When polar orthorhombic (Pca21) HfO2 with La on 3.12% of the cation sites and Ta on 3.12% of the cation sites (stress-free, one quasi-random Hf30LaTaO64 cell, lowest unconstrained path found for polarization reversal in 32 formula units) is calculated with PBEsol (remark: not checked against measurements), the energy barrier to polarisation reversal, ΔEb is 58.0 meV per formula unit.
We ran PBE0-D3(BJ) on gaseous SrEt2 and found that its permanent dipole moment is 5.52 D, its highest occupied molecular orbital eigenvalue, ε_HOMO is -4.60 eV, its calculated HOMO–LUMO gap is 3.18 eV, its ZPVE is 321.5 kJ/mol, its standard entropy S° at 298 K is 407 J/(mol K) and its harmonic frequency of the mode with the highest IR intensity is 2904 cm^-1.
When the gas-phase dissociation SeH(tBu) → SeH + tBu is calculated with PBE0-D3(BJ)//ωB97X-D3(BJ) (remark: not checked against measurements), the BDE at 0 K is 2.42 eV.
When the gas-phase dissociation SnCl3(OMe)⁺ → SnCl2(OMe) + Cl⁺ is calculated with ωB97M-V//ωB97X-D3(BJ) (remark: not checked against measurements), the dissociation energy D_0 is 6.64 eV.
We ran HSE06 + transition-state theory with r2SCAN prefactors on an O vacancy holding two H in amorphous InGaZnO4 (cooled at 3 K/ps) (mean over sites) (remark: a learned potential made the glass; not checked against measurements; in r2SCAN it would probably ionise first at some sites) and found that its log10 of the lowest-barrier hop rate per second, two H on metals → one H on metal + hydroxyl, charge 0, 100 °C is -4.2, its log10 of the lowest-barrier hop rate per second, two H on metals → one H on metal + hydroxyl, charge 0, 250 °C is 0.7 and its log10 of the lowest-barrier hop rate per second, two H on metals → one H on metal + hydroxyl, charge 0, 400 °C is 3.5.
We ran PBEsol on HSE06 geometries on interstitial sodium in alpha-quartz silica (P3221) (charge 0, spin 1/2, about C1 symmetry, nucleus: O with 2 Si at 1.59 to 1.69 Å, 1.69 Å from the atom with the most spin) (remark: this charge is never the stable one) and found that its isotropic hyperfine parameter a for ¹⁷O is -128 MHz, its anisotropic ¹⁷O hyperfine coupling constant b (A∥ = a + 2b) is -15.3 MHz, its ¹⁷O quadrupole coupling constant is -4.07 MHz and its Voronoi spin population of the atom is 0.115 electrons.
We ran RPBE-D3//r2SCAN+rVV10 on SiMe3(OEt) adsorbed on hydroxylated monoclinic ZrO2(-111), with 4.5 bridging OH per nm² (molecularly adsorbed at 0.75 per nm²) (remark: not checked against measurements; a bond of the surface opens) and found that its adsorption energy, defined as E(adsorbate/surface) − E(surface) − E(free adsorbate) is -0.88 eV.
We ran r2SCAN+rVV10 on one Ne atom in Si32P4O74 model of phosphosilicate glass with one phosphorus atom per eight silicon atoms (TS geometry, bottleneck site of one supercell, within a ring formed by 5 Si, 1 P and 6 O atoms, centred 2.13 Å from the closest atom of the undistorted network, shortest contact Ne···O = 2.40 Å) (remark: the glass is a bond-switching model) and found that its Ne Bader charge is -0.03 e, its largest single-atom displacement of the glass network is 0.33 Å and its glass-network distortion energy ΔE_dist is 0.19 eV.
We ran HSE06 on r2SCAN+rVV10 geometries on antipolar o-Hf0.25Zr0.75O2 (Pbca) with uncompensated V_O on 1.56% of O sites (unstressed, disorder represented by a single Zr24Hf8O63 quasirandom cell) (remark: not checked against measurements) and found that its calculated Eg (counting any defect levels) is 2.38 eV.
We ran HSE06-D3(BJ)//r2SCAN+rVV10 on the reaction O-H* + Ru(tmm)(CO)3 → O-Ru(CO)3(tmm·H)* (Ru(tmm)(CO)3 = tricarbonyl(trimethylenemethane)ruthenium) at a full inhibitor layer of aniline (bound by aniline + OH* → C6H6N* + H2O; 4.2 per nm²) on Cu2O(100) with 5.6 bridging OH per nm² (a model of copper's native oxide) (1.43 nm² cell) (remark: not checked against measurements; from a constrained structure, not a true saddle) and found that its apparent barrier (transition state vs. separated reactants) is 3.99 eV, its activation energy from the adsorbed state is 4.52 eV and its ΔETS = ETS(with inhibitor) − ETS(without inhibitor), best site on each surface is 3.67 eV.
We ran HSE06 on tetragonal (P42/nmc) HfO2 with Pr on 6.25% of the cation sites and compensating vacancies on 1.56% of the O sites (stress-free, one quasi-random Hf30Pr2O63 cell) (remark: the same calculation in r2SCAN+rVV10 missed its lab check; the tetragonal cell is distorted, and is tetragonal only on average; the cell is held, and may deform if free; linear only in small fields) and found that its mean static k value at fixed strain is 35.1, its minimum principal static dielectric constant (clamped, constant strain) is 19.7, its intermediate principal low-frequency dielectric constant at constant strain, ionic plus electronic is 35.7 and its largest eigenvalue of the static dielectric tensor at fixed strain is 49.9.
When an In atom (bonded to 5 O; 3.93 Å from the defect) at an O vacancy holding two H (charge 0; as two H on metals; the missing O was bonded to 3 In and 1 Zn; nearest metals In at 1.9 Å, In at 2.5 Å, In at 2.5 Å, Zn at 2.6 Å and In at 3.6 Å) in amorphous InGaZnO_x (In/Ga/Zn molar ratio 5/1/3) is calculated with r2SCAN (remark: not checked against measurements; a learned potential made the glass; with the core hole its sign may differ), the initial-state chemical shift of the In 1s binding energy from its mean in the defect-free film is 0.05 eV and the change in the atom's initial-state In 1s binding energy on introducing the defect is -0.04 eV.